VW3CN3 (P3m1) / PBEsol+DMFT / maximum long-time d-shell magnetic moment in the paramagnetic phase: 0.083 μ_B / largest unscreened (instantaneous) d-shell local moment: 1.726 μ_B / mass enhancement m*/m: 1.045
YAlSi2 (P-3m1), neutral missing yttrium atom (VY), 32-atom simulation cell, with respect to the elemental phases / GGA-PBEsol (remark: doubtful) / defect formation enthalpy ΔHf: 3.4 eV
Sc4SbTe3 (C2/m), Se substituting for Te (site 1 of 2), 1 in 18 / HSE / ΔE_sub: -0.7 eV
Ta2W2MoN5 (P-6m2), neutral missing molybdenum atom (VMo), calculated in a cell of 40 atoms / GGA-PBEsol / DOS within ~0.4 eV of EF: 0.327 states/eV per atom
SnPbTi2O6 (I4mm) / RS-DDH / theoretical bandgap energy: 2.3 eV
Sc3RuGa2Zn3 (P-62m) / PET-MAD-S 1.6 (machine-learned potential) / E_f: -0.5 eV per atom
Mo5Ir4Rh (P4/mmm) / PET-OMAD-S (machine-learned potential) / Hill-averaged shear modulus GH: 162.3 GPa / VRH Young's modulus: 410.7 GPa / elastic stiffness constant C11: 576.2 GPa / elastic stiffness constant C12: 90.33 GPa / elastic stiffness constant C13: 202.5 GPa / elastic stiffness constant C33: 480.8 GPa
Fe3Ni5 (Cmmm) / optB88-vdW / magnetic moment per atom: 1.4 μB/atom
Cu3Se2Cl2 (I213) / PBEsol+DMFT / maximum long-time d-shell magnetic moment in the paramagnetic phase: 0.033 μ_B / largest unscreened (instantaneous) d-shell local moment: 0.460 μ_B / mass enhancement m*/m: 1.019
antiperovskite Ni3ZnC, germanium-for-carbon substitution (GeC), 1/8 substitution / DFT-LDA (remark: doubtful: it includes the strain energy of another functional's geometry) / ΔE_sub: 1.3 eV
La5Sn3O (P63/mcm), manganese-for-tin substitution (MnSn), 1/12 substitution / GGA-PBEsol / DOS within ~0.4 eV of EF: 0.781 states/eV per atom / spin polarisation near the Fermi level: -6.20 % / M_tot per cell: 1.754 μ_B / largest local spin magnetic moment μ_spin: 3.418 μ_B
La8P4S3 (C2/m) / HSE / E_f: -1.9 eV per atom
Zr2NiS4 (Cm), (010)-oriented surface, thickness t = 9.1 Å / GGA-PBEsol / electron affinity χ: 4.5 eV
SrMg2Ag9 (C2/m), cadmium-for-silver substitution (CdAg) (site 1 of 3), 1/27 substitution / HSE (remark: doubtful: it includes the strain energy of another functional's geometry) / ΔE_sub: -0.1 eV
KMgTlSiTe4 (I222), phosphorus-for-tellurium substitution (PTe), 1/16 substitution / HSE / lattice parameter a: 7.054 Å / b: 8.538 Å / length of lattice vector c: 8.669 Å / mean dopant-site bond length (CN = 2): 2.412 Å / relative change in mean atomic volume: -0.422 %
2H β-CuCNS, hafnium-for-copper substitution (HfCu), 1/8 substitution / HSE / lattice parameter a: 3.901 Å / length of lattice vector c: 11.13 Å / mean shortest interatomic distance from the doping site: 2.073 Å / relative change in mean atomic volume: 2.159 %
Pd7CuP2 (I4/mmm) / PET-MAD-S 1.6 (machine-learned potential) (remark: without LO-TO splitting) / top zone-centre optical mode: 329 cm-1
Mg2Pt (I4/mcm), (101)-oriented surface, thickness t = 10.5 Å / r²SCAN / ⟨dNN⟩: 2.637 Å / vertical distance between the film's topmost and bottommost nuclei: 8.929 Å / smallest interatomic separation: 2.573 Å
CaBiS2Br (C2/m), (010)-oriented surface, thickness t = 4.0 Å / HSE / theoretical bandgap energy: 3.5 eV
Ti2CoCu (Fm-3m), cadmium-for-copper substitution (CdCu), 1/8 substitution / r²SCAN / ΔE_sub: 1.2 eV
Mg2CdZnS4 (Cm), (010)-oriented surface, thickness t = 9.9 Å / DFT-LDA (remark: doubtful: it includes the strain energy of another functional's geometry) / specific surface energy: 0.7 J m-2
Fe4Pt3Pd (P-1) / HSE12s / DOS within ~0.4 eV of EF: 0.301 states/eV per atom / spin polarisation near the Fermi level: -34.96 % / largest local spin magnetic moment μ_spin: 3.597 μ_B
Cu2GeTeSe2 (Cmc21) / r²SCAN / mean bond length at the Te site for 4-fold coordination: 2.612 Å
In5P2AsSb2 (Cm), selenium-for-phosphorus substitution (SeP), 1/6 substitution / BEEF-vdW / theoretical HOMO-LUMO energy gap ΔEHL: 0.000 eV
CaNiSi2 (P63/mmc), (11-20) surface, 3.8 Å film / r2SCAN+rVV10 / specific surface energy: 1.4 J m-2
InGaSSe (Pmn21), neutral gallium antisite on the indium site (GaIn), calculated in a cell of 32 atoms / GGA-PBEsol / mean outward NN displacement Δr around the defect: -0.134 Å / largest host-atom relaxation distance: 0.188 Å
Hf3Zr3VBi2 (P31m), Ti substituting for Zr, 1 in 9 / PET-MAD-S 1.6 (machine-learned potential) / ΔE_sub: 0.7 eV
Sc3SiSe2 (C2/c), neutral Sc vacancy (site 1 of 2), 36-atom cell / GGA-PBEsol / DOS within ~0.4 eV of EF: 0.282 states/eV per atom
YSc2Al (P4/mmm), neutral missing aluminum atom (VAl), calculated in a cell of 32 atoms / HSE / DOS within ~0.4 eV of EF: 1.120 states/eV per atom
SnZrS3 (Pnma), (010)-oriented surface, thickness t = 3.7 Å / r²SCAN / specific surface energy: 0.4 J m-2
LiZrRhPb (F-43m), neutral missing lead atom (VPb), 32-atom simulation cell, with respect to the elemental phases / r2SCAN+rVV10 (remark: doubtful: it includes the strain energy of another functional's geometry) / defect formation enthalpy ΔHf: 4.4 eV
Ta2NiPtSi2 (P-4m2) / r²SCAN / atomic volume: 16 Å3/atom